First-principles data

Crystal; System; Functional; Remark; Result
self-trapped holes (a peroxide at charge +2) in amorphous In-Ga-Zn oxide (In:Ga:Zn = 2:3:1); on atoms at most a few Å from an O site at the VB maximum, starting bond distances to Ga/Zn/In = 1.90/1.96/2.09 Å; DFT (r2SCAN); "a learned potential made the glass; not checked against measurements, and a related check on crystals missed; a single hole may be bound too weakly; one site in one model"; "E_CBM - E(+/2+) 1.00 eV; E(+/2+) - E_VBM 0.68 eV"
Cl_O defect in a-Ga-Zn-O (Ga/Zn = 1/5); on a host O site, original nearest neighbours Ga (1.80 Å), Ga (1.82 Å) and Zn (1.96 Å); DFT (r2SCAN); "a learned potential made the glass; not checked against measurements; one site in one model; one of its charges may have a lower form; the ion has left its site, so it's more like an interstitial near a neutral vacancy; includes a lasting rearrangement of the glass"; E_CBM - E(-/+) -0.74 eV
low-density amorphous InGaZnO4 (5.53 g/cm³) with one O atom replaced by Cl; original local environment of the O site: 1 Ga at 1.86 Å, 1 Zn at 1.94 Å, 2 In at 2.32 and 2.40 Å; hybrid DFT (HSE06); "a learned potential made the glass; not checked against measurements; one site in one model; one of its charges may have a lower form; the ion has left its site, so it's more like an interstitial near a neutral vacancy; includes a lasting rearrangement of the glass; a lower form of another sort isn't counted"; E_CBM - E(-/+) -0.25 eV
interstitial H in amorphous In2O3 (in cells of 150 atoms); 150-atom supercell, sample 3; DFT (r2SCAN); "a learned potential made the glass; not checked against measurements; the RPA puts such levels lower in energy"; (+1/-1) transition level below the conduction band minimum (most stable site for each charge state, hydride only for charge -1) -1.67 eV